crystal & system & functional & remark & -1/-2 CTL relative to the Si0.25Ge0.75 VBM [eV] \\
\hline
Ge dangling bond (backed by two Ge and one Si) with added OH near the interface of SiO2 on relaxed Si0.25Ge0.75(001) & 0.5 Å into the Si0.25Ge0.75 from interface 2 & TASK & one site in one model; a metastable level in HSE06; a lower structure may be missing; the passivant doesn't stay bonded at the defect; the defect moves or rebonds away from this site; its rebonding leaves an atom further out short of a bond; its depth differs with its charge; the same calculation in HSE06 missed its lab check & 0.56 \\